HSE06 predicts that monoclinic K3Ce2VS6 (C2/m, monoclinic) has a calculated minimum direct band gap of 1.54 eV.